Calculated properties

[AFQMC] SrPbO2 (space group P4/mmm): cohesive energy = 4.686 eV/atom
[rev-vdW-DF2] Sc6InGa (space group P4/mmm), neutral Ga vacancy, 32-atom cell, from the pure elements (remark: doubtful: it includes the strain energy of another functional's geometry): formation energy = 3.67 eV
[HSE06 hybrid DFT] Ba4SSe3 (space group R-3m, no. 166): volume = 35.6 Å³ per atom
[r2SCAN+SOC] Ba2O (100) surface (space group P4/nmm, no. 129), 12.6-Å-thick slab: density of states within about 0.2 eV of the Fermi level = 0.867 states/eV per atom
[DFT-LDA] CdAt3 (space group C2, no. 5), I replacing At (IAt) (site 1 of 4), 1 of 24 replaced (remark: doubtful: it includes the strain energy of another functional's geometry): substitution energy = -0.48 eV
[r2SCAN meta-GGA] K2TlPO4 (space group Imm2): calculated smallest direct gap = 4.244 eV
[rMS-RPBEl] GeSiC2 (100) surface (space group Ama2, no. 40), 13.2-Å-thick slab: density of states within about 0.2 eV of the Fermi level = 0.226 states/eV per atom
[BEEF-vdW] IrCoGa2 (space group Fm-3m, no. 225), Fe replacing Ir (FeIr), 1 of 8 replaced (remark: doubtful): net spin moment of the cell = 0.608 μB
[DFT (PBEsol)] Sc2TaNbO8 (space group P2, no. 3), neutral Nb self-interstitial (Nb_i), supercell of 24 atoms: net spin moment of the cell = 1 μB, largest spin moment on one atom = 0.505 μB
[DFT (PBEsol)] Ta3Cr5N4 (space group P4mm, no. 99), Mo replacing Cr (MoCr) (site 5 of 5), x_Mo = 20% (remark: doubtful): density of states within about 0.4 eV of the Fermi level = 0.384 states/eV per atom, spin polarisation near the Fermi level = 6.05 %, net spin moment of the cell = 1.698 μB, largest spin moment on one atom = 2.009 μB
[DFT (PBEsol)] Rh5CoAl4 (space group P4/mmm, no. 123) (remark: without LO-TO splitting): highest zone-center phonon = 407 cm⁻¹
[PBEsol+SOC] Au3Sb2, slab model of the (0001) surface, thickness ≈ 8 Å, Pt substituted for the outermost Au: work function = 4.76 eV
[DFT (PBEsol)] Sr2NiGe (space group R3m): formation energy = -0.41 eV per atom
[r2SCAN meta-GGA] Cr2Rh3Zn (101) surface (space group P4/mmm, no. 123), 5.7-Å-thick slab: calculated band gap = 0.00 eV
[vdW-DF-cx] ScNi4Ga (space group F-43m, no. 216), Mn replacing Ni (MnNi), 1 of 16 replaced: density of states within about 0.4 eV of the Fermi level = 0.757 states/eV per atom, spin polarisation near the Fermi level = -1.78 %, net spin moment of the cell = 3.298 μB, largest spin moment on one atom = 2.691 μB
[HSEsol] Al4HfZr2C6 (space group R-3m, no. 166), neutral Zr self-interstitial (Zr_i), supercell of 52 atoms: density of states within about 0.4 eV of the Fermi level = 0.055 states/eV per atom